- Ba1 Ge2 Pd1 Si1 in I4mm: DFT (PBEsol) mean density of states in a window of roughly ±0.2 eV centred on EF 0.379 states/eV per atom, Hill-averaged shear modulus GH 44.59 GPa, aggregate Young's modulus Y (VRH) 113.7 GPa, elastic modulus C11 135.8 GPa, elastic modulus C12 55.09 GPa, elastic modulus C13 60.72 GPa
- Ca1 Mg1 O8 S2 in P3̄m1, Au incorporated on the Mg sublattice, 1 out of 6: DFT (r2SCAN) energy of substitution 9.06 eV
- Ag1 Au7 In6 Sn2 in Pmm2, neutral Ag on the Sn site (next to 2 Ag and 5 Au), calculated in a cell of 32 atoms: HISS mean density of states in a window of roughly ±0.4 eV centred on EF 0.262 states/eV per atom
- Ca2 I6 Pb1 in P3̄1m, sheet, N = 3 layers: rVV10 electron effective mass m* 0.69 m_e